Simulation summary

Fr$_2$K$_2$OBrCl (I4mm) | PET-MAD-S 1.6 (machine-learned potential) | bulk modulus: 14 GPa
HfZrSn (I4mm) | PBEsol | bulk modulus: 117 GPa
Y2HfC3 (I4/mmm) | PBEsol | bulk modulus: 157 GPa
cesium bismuth fluoride CsBiF$_4$ (P4/mmm) | LDA | bulk modulus: 72 GPa
rubidium yttrium indium chloride RbYIn$_2$Cl$_6$ (R3) | PBEsol | bulk modulus: 14 GPa
lithium copper scandium telluride LiCuSc$_2$Te$_4$ (I-42m) | HSE12 | bulk modulus: 35 GPa
SrLaAg2Ga2 (P-3m1) | HSE06 | bulk modulus: 45 GPa
gallium aluminum bismuth antimonide Ga$_3$Al$_2$Bi$_2$Sb$_3$ (C2) | PET-OMat-S (machine-learned potential) | bulk modulus: 41 GPa
barium zinc oxide Ba$_2$ZnO$_3$ (Pnma) | PBEsol | bulk modulus: 77 GPa
Ta-Ru-Ni compound Ta$_2$RuNi (P4/mmm) | PET-OMat-S (machine-learned potential) | bulk modulus: 223 GPa
tantalum vanadium germanide TaVGe (P4/nmm) | MACE-MPA-0 (machine-learned potential) (remark: doubtful: the cell is unstable against strain in DFT) | bulk modulus: 204 GPa
copper silver aluminum bromide CuAgAl$_2$Br$_8$ (C2) | PBEsol (remark: doubtful: it relaxed to a cell whose proportions differ from the given one's by over 8%) | bulk modulus: 8 GPa